- amorphous In-Ga oxide (In:Ga = 1:1), O atom (bonded to 1 In and 2 Ga; 3.51 Å from the defect) at an O vacancy (charge +2; the missing O was bonded to 2 In and 2 Ga; nearest metals Ga at 2.0 Å, Ga at 2.1 Å, In at 2.4 Å, In at 2.5 Å and Ga at 3.2 Å): DFT-r2SCAN (remark: such values missed their lab check; a learned potential made the glass) ¹⁷O quadrupolar coupling constant C_Q 4.15 MHz, η$_{Q}$ 0.68
- non-crystalline In–Ga–Zn oxide with [In]:[Ga]:[Zn] = 1:3:2, O atom (bonded to 1 In, 1 Ga and 1 Zn; 3.52 Å from the defect) at an O vacancy holding one H (charge +1; as H on metal; the missing O was bonded to 2 Ga and 1 Zn; nearest metals Ga at 1.8 Å, Ga at 1.9 Å, Zn at 2.2 Å, Ga at 2.9 Å and Zn at 3.4 Å): DFT-r2SCAN (remark: such values missed their lab check; a learned potential made the glass) ¹⁷O quadrupolar coupling constant C_Q 4.85 MHz, η$_{Q}$ 0.35
- non-crystalline In–Ga–Zn oxide with [In]:[Ga]:[Zn] = 1:3:6, O atom (bonded to 1 Ga and 3 Zn; to 1 Ga and 2 Zn without the defect; 3.98 Å from the defect) at interstitial H (charge +1; as a hydroxyl; nearest metals Zn at 2.3 Å, Zn at 2.4 Å, Zn at 2.5 Å, Zn at 2.6 Å and In at 2.8 Å): DFT-r2SCAN (remark: such values missed their lab check; a learned potential made the glass; includes a lasting rearrangement of the glass; the sign means little, as η is near 1) ¹⁷O quadrupolar coupling constant C_Q 1.81 MHz, η$_{Q}$ 0.93
- amorphous Ga$_{2}$O$_{3}$ (a-Ga$_{2}$O$_{3}$), O atom (bonded to 3 Ga; 3.87 Å from the defect) at interstitial H (charge -1; as a hydroxyl; nearest metals Ga at 2.4 Å, Ga at 2.4 Å, Ga at 2.6 Å, Ga at 2.6 Å and Ga at 2.6 Å): LAK on r2SCAN geometries (remark: such values missed their lab check; a learned potential made the glass; metals trap two of the electrons; includes a lasting rearrangement of the glass) ¹⁷O quadrupolar coupling constant C_Q 5.78 MHz
- amorphous indium-zinc oxide (1:2 In:Zn), O atom (bonded to 2 In and 2 Zn; 3.44 Å from the defect) at interstitial H (charge -1; as a hydroxyl; nearest metals In at 2.5 Å, In at 2.6 Å, In at 2.8 Å, In at 2.9 Å and In at 3.3 Å): DFT-r2SCAN (remark: such values missed their lab check; a learned potential made the glass; metals trap two of the electrons, and in HSE06 such forms are almost never as stable as charge +1; includes a lasting rearrangement of the glass) ¹⁷O quadrupolar coupling constant C_Q 2.80 MHz, η$_{Q}$ 0.40
- amorphous gallium-zinc oxide (1:1 Ga:Zn), O atom (bonded to 1 Ga and 2 Zn; 2.86 Å from the defect) at an O vacancy holding one H (charge +1; as H on metal; the missing O was bonded to 2 Ga and 1 Zn; nearest metals Ga at 1.8 Å, Zn at 2.1 Å, Ga at 2.8 Å, Zn at 2.9 Å and Ga at 3.2 Å): DFT-r2SCAN (remark: such values missed their lab check; a learned potential made the glass) ¹⁷O quadrupolar coupling constant C_Q 4.59 MHz, η$_{Q}$ 0.70
- amorphous indium-gallium oxide (3:1 In:Ga), O atom (bonded to 4 In; 2.93 Å from the defect) at an O vacancy holding one H (charge +1; as H on metal; the missing O was bonded to 4 In; nearest metals In at 2.2 Å, In at 2.3 Å, In at 2.3 Å, In at 2.4 Å and In at 3.6 Å): DFT-r2SCAN (remark: such values missed their lab check; a learned potential made the glass) ¹⁷O quadrupolar coupling constant C_Q -3.24 MHz, η$_{Q}$ 0.30
- a-InGaZnO$_{4}$ at a low density of 5.24 g/cm³, O atom (bonded to 1 In and 2 Ga; 2.80 Å from the defect) at an O vacancy holding two H (charge 0; as two H on metals; the missing O was bonded to 1 In, 1 Ga and 1 Zn; nearest metals Ga at 1.7 Å, Zn at 2.0 Å, In at 2.6 Å, Zn at 3.0 Å and In at 3.6 Å): LAK on r2SCAN geometries (remark: such values missed their lab check; a learned potential made the glass; includes a lasting rearrangement of the glass) ¹⁷O quadrupolar coupling constant C_Q 5.09 MHz
- non-crystalline In–Ga–Zn oxide with [In]:[Ga]:[Zn] = 4:1:1, O atom (bonded to 2 In and 1 Ga; 2.60 Å from the defect) at an O vacancy holding two H (charge +2; as one H on metal and a hydroxyl; the missing O was bonded to 3 In and 1 Zn; nearest metals In at 2.1 Å, In at 2.3 Å, Zn at 2.3 Å, In at 2.6 Å and Ga at 3.3 Å): LAK on r2SCAN geometries (remark: such values missed their lab check; a learned potential made the glass) ¹⁷O quadrupolar coupling constant C_Q 3.19 MHz
- amorphous indium-gallium oxide (2:1 In:Ga), O atom (bonded to 2 In and 2 Ga at 1.90 to 2.30 Å), quenched, defect-free, sample ID 5: LAK on r2SCAN geometries (remark: such values missed their lab check; a learned potential made the glass; the sign means little, as η is near 1) ¹⁷O quadrupolar coupling constant C_Q 1.90 MHz
- amorphous indium-zinc oxide (1:1 In:Zn), O atom (bonded to 1 In and 3 Zn; 1.68 Å from the defect) at interstitial H (charge +1; as a hydroxyl; nearest metals Zn at 2.3 Å, Zn at 2.3 Å, Zn at 2.6 Å, In at 2.6 Å and In at 2.8 Å): HSE06 on r2SCAN geometries (remark: such values missed their lab check; a learned potential made the glass) ¹⁷O quadrupolar coupling constant C_Q 1.85 MHz
- amorphous In-Ga-Zn oxide (In:Ga:Zn = 10:1:1), O atom (bonded to 2 In and 1 Ga; 2.85 Å from the defect) at interstitial H (charge -1; as a hydroxyl; nearest metals In at 2.7 Å, In at 2.8 Å, In at 2.8 Å, In at 3.0 Å and In at 3.0 Å): DFT-r2SCAN (remark: such values missed their lab check; a learned potential made the glass; metals trap two of the electrons, and in HSE06 such forms are almost never as stable as charge +1; includes a lasting rearrangement of the glass) ¹⁷O quadrupolar coupling constant C_Q 5.11 MHz, η$_{Q}$ 0.42
- amorphous In-Ga-Zn oxide (In:Ga:Zn = 3:2:1), O atom (bonded to 1 In and 2 Ga; 3.23 Å from the defect) at an O vacancy holding one H (charge -1; as H on metal; the missing O was bonded to 2 In, 1 Ga and 1 Zn; nearest metals Ga at 2.1 Å, In at 2.1 Å, Zn at 2.5 Å, In at 2.5 Å and In at 3.6 Å): DFT-r2SCAN (remark: such values missed their lab check; a learned potential made the glass; metals trap two of the electrons, and in HSE06 such forms are almost never as stable as charge +1; includes a lasting rearrangement of the glass; the sign means little, as η is near 1) ¹⁷O quadrupolar coupling constant C_Q 3.80 MHz, η$_{Q}$ 0.90
- amorphous Ga-Zn oxide (Ga:Zn = 2:1), O atom (bonded to 2 Ga and 1 Zn; 2.76 Å from the defect) (the higher in coupling of 2 such) at an O vacancy with one H 3.6 Å away (charge -1; as H on metal; the missing O was bonded to 2 Ga and 1 Zn; the metals nearest to the vacant site are Ga at 1.5 Å, Ga at 1.6 Å, Zn at 2.1 Å, Ga at 3.2 Å and Ga at 3.2 Å): HSE06 on r2SCAN geometries (remark: such values missed their lab check; a learned potential made the glass; metals trap two of the electrons; includes a lasting rearrangement of the glass) ¹⁷O quadrupolar coupling constant C_Q 5.98 MHz
- amorphous gallium-zinc oxide (5:1 Ga:Zn), O atom (bonded to 3 Ga; 2.45 Å from the defect) at an O vacancy holding one H (charge +1; as H on metal; the missing O was bonded to 3 Ga; nearest metals Ga at 1.6 Å, Ga at 2.0 Å, Ga at 3.0 Å, Ga at 3.1 Å and Zn at 3.3 Å): DFT-r2SCAN (remark: such values missed their lab check; a learned potential made the glass; includes a lasting rearrangement of the glass) ¹⁷O quadrupolar coupling constant C_Q 5.50 MHz, η$_{Q}$ 0.78
- amorphous gallium-zinc oxide (1:2 Ga:Zn), O atom (bonded to 2 Ga and 1 Zn; 3.42 Å from the defect) at an O vacancy (charge +2; the missing O was bonded to 3 Zn; nearest metals Zn at 1.8 Å, Zn at 1.9 Å, Ga at 3.0 Å, Ga at 3.1 Å and Ga at 3.2 Å): LAK on r2SCAN geometries (remark: such values missed their lab check; a learned potential made the glass; includes a lasting rearrangement of the glass) ¹⁷O quadrupolar coupling constant C_Q 4.78 MHz
- non-crystalline In–Ga–Zn oxide with [In]:[Ga]:[Zn] = 1:4:1, O atom (bonded to 2 Ga and 1 Zn; 2.90 Å from the defect) at an O vacancy holding two H (charge 0; as two H on metals; the missing O was bonded to 1 In, 1 Ga and 1 Zn; nearest metals Ga at 1.7 Å, Zn at 2.1 Å, In at 2.3 Å, Ga at 3.3 Å and Ga at 3.7 Å): LAK on r2SCAN geometries (remark: such values missed their lab check; a learned potential made the glass) ¹⁷O quadrupolar coupling constant C_Q 6.13 MHz
- amorphous In-Ga oxide (In:Ga = 1:2), O atom (bonded to 3 Ga at 1.88 to 1.92 Å), defect-free, quenched sample 4: r2SCAN with semicore states (remark: such values missed their lab check; a learned potential made the glass) ¹⁷O quadrupolar coupling constant C_Q 5.03 MHz
- non-crystalline In–Ga–Zn oxide with [In]:[Ga]:[Zn] = 1:1:2, O atom (bonded to 1 In, 1 Ga and 3 Zn; to 1 In, 1 Ga and 2 Zn without the defect; 3.19 Å from the defect) at an O vacancy (charge +2; the missing O was bonded to 4 In; nearest metals In at 2.3 Å, In at 2.4 Å, In at 2.4 Å, Zn at 2.8 Å and In at 3.3 Å): HSE06 on r2SCAN geometries (remark: such values missed their lab check; a learned potential made the glass; includes a lasting rearrangement of the glass) ¹⁷O quadrupolar coupling constant C_Q 2.96 MHz
- amorphous In-Ga-Zn oxide (In:Ga:Zn = 2:1:3), O atom (bonded to 2 In and 1 Zn; 3.97 Å from the defect) at an O vacancy holding one H (charge +1; as H on metal; the missing O was bonded to 1 In, 1 Ga and 1 Zn; nearest metals Zn at 1.9 Å, In at 2.2 Å, In at 3.0 Å, Zn at 3.1 Å and Zn at 3.1 Å): HSE06 on r2SCAN geometries (remark: such values missed their lab check; a learned potential made the glass; includes a lasting rearrangement of the glass) ¹⁷O quadrupolar coupling constant C_Q 4.97 MHz
- amorphous indium-zinc oxide (1:5 In:Zn), O atom (bonded to 4 Zn at 1.95 to 2.09 Å), quenched, defect-free, sample ID 4: LAK on r2SCAN geometries (remark: such values missed their lab check; a learned potential made the glass) ¹⁷O quadrupolar coupling constant C_Q -3.34 MHz
- non-crystalline In–Ga–Zn oxide with [In]:[Ga]:[Zn] = 1:2:1, O atom (bonded to 1 In, 1 Ga and 2 Zn; 3.52 Å from the defect) at an O vacancy (charge 0; the missing O was bonded to 2 Ga and 2 Zn; nearest metals Ga at 1.3 Å, Zn at 1.8 Å, Zn at 2.0 Å, Ga at 2.4 Å and Ga at 3.2 Å): DFT-r2SCAN (remark: such values missed their lab check; a learned potential made the glass; includes a lasting rearrangement of the glass) ¹⁷O quadrupolar coupling constant C_Q 2.15 MHz, η$_{Q}$ 0.13
- amorphous indium-gallium oxide (1:5 In:Ga), O atom (bonded to 3 Ga; to 2 Ga without the defect; 3.90 Å from the defect) at interstitial H (charge -1; as a hydroxyl; nearest metals Ga at 2.2 Å, Ga at 2.3 Å, In at 2.7 Å, Ga at 3.3 Å and Ga at 3.6 Å): LAK on r2SCAN geometries (remark: such values missed their lab check; a learned potential made the glass; the structure isn't a minimum in HSE06; it may ionize in a larger cell; metals trap two of the electrons, and in HSE06 such forms are almost never as stable as charge +1) ¹⁷O quadrupolar coupling constant C_Q 5.07 MHz
- amorphous Ga-Zn oxide (Ga:Zn = 1:5), O atom (bonded to 4 Zn at 1.93 to 2.03 Å), defect-free, quenched sample 3: LAK on r2SCAN geometries (remark: such values missed their lab check; a learned potential made the glass) ¹⁷O quadrupolar coupling constant C_Q -1.89 MHz
- amorphous indium-zinc oxide (2:1 In:Zn), O atom (bonded to 2 In and 2 Zn at 1.96 to 2.28 Å), quenched, defect-free, sample ID 6: LAK on r2SCAN geometries (remark: such values missed their lab check; a learned potential made the glass) ¹⁷O quadrupolar coupling constant C_Q 3.89 MHz
- amorphous indium-zinc oxide (5:1 In:Zn), O atom (neighbours In at 2.09 Å (which has 5 O), In at 2.21 Å (5 O), In at 2.25 Å (5 O), In at 2.29 Å (6 O); 2.47 Å from the defect) at an O vacancy with one H 3.4 Å away (charge -1; as H on metal; the missing O was bonded to 3 In and 1 Zn; the metals nearest to the vacant site are In at 1.7 Å, In at 2.0 Å, In at 2.4 Å, In at 2.5 Å and Zn at 3.7 Å): HSE06 on r2SCAN geometries (remark: such values missed their lab check; a learned potential made the glass; the structure isn't a minimum in HSE06; it may ionize in a larger cell; metals trap two of the electrons, and in HSE06 such forms are almost never as stable as charge +1; the sign means little, as η is near 1) ¹⁷O quadrupolar coupling constant C_Q -0.89 MHz, η$_{Q}$ 0.91
- amorphous In$_{2}$O$_{3}$ (a-In$_{2}$O$_{3}$), O atom (neighbours In at 2.11 Å (which has 5 O), In at 2.14 Å (5 O), In at 2.33 Å (6 O), In at 2.39 Å (6 O); 2.53 Å from the defect) at an O vacancy (charge +2; the missing O was bonded to 3 In; nearest metals In at 2.3 Å, In at 2.3 Å, In at 2.6 Å, In at 3.0 Å and In at 3.5 Å): LAK on r2SCAN geometries (remark: such values missed their lab check; a learned potential made the glass; includes a lasting rearrangement of the glass) ¹⁷O quadrupolar coupling constant C_Q 3.90 MHz, η$_{Q}$ 0.41
- non-crystalline In–Ga–Zn oxide with [In]:[Ga]:[Zn] = 5:1:3, O atom (bonded to 2 In, 1 Ga and 1 Zn; 3.73 Å from the defect) at interstitial H (charge -1; as a hydroxyl; nearest metals In at 2.5 Å, In at 2.6 Å, In at 2.6 Å, Ga at 2.7 Å and Zn at 3.0 Å): DFT-r2SCAN (remark: such values missed their lab check; a learned potential made the glass; it may ionize in a larger cell; metals trap two of the electrons, and in HSE06 such forms are almost never as stable as charge +1) ¹⁷O quadrupolar coupling constant C_Q 2.49 MHz, η$_{Q}$ 0.53
- amorphous indium-zinc oxide (1:3 In:Zn), O atom (bonded to 1 In and 2 Zn; 1.86 Å from the defect) at an O vacancy holding two H (charge +2; as one H on metal and a hydroxyl; the missing O was bonded to 4 Zn; nearest metals Zn at 1.9 Å, Zn at 1.9 Å, Zn at 2.1 Å, Zn at 3.2 Å and Zn at 3.4 Å): DFT-r2SCAN (remark: such values missed their lab check; a learned potential made the glass) ¹⁷O quadrupolar coupling constant C_Q 4.27 MHz, η$_{Q}$ 0.43
- amorphous In-Ga-Zn oxide (In:Ga:Zn = 2:1:1), O atom (bonded to 2 In, 1 Ga and 1 Zn; 2.86 Å from the defect) at interstitial H (charge +1; as a hydroxyl; nearest metals Ga at 2.3 Å, In at 2.6 Å, In at 2.8 Å, Ga at 3.1 Å and In at 3.2 Å): DFT-r2SCAN (remark: such values missed their lab check; a learned potential made the glass; includes a lasting rearrangement of the glass) ¹⁷O quadrupolar coupling constant C_Q 2.66 MHz, η$_{Q}$ 0.60
- non-crystalline In–Ga–Zn oxide with [In]:[Ga]:[Zn] = 3:1:1, O atom (bonded to 2 In and 2 Zn at 1.93 to 2.16 Å), quenched, defect-free, sample ID 8: r2SCAN with semicore states (remark: such values missed their lab check; a learned potential made the glass) ¹⁷O quadrupolar coupling constant C_Q 2.27 MHz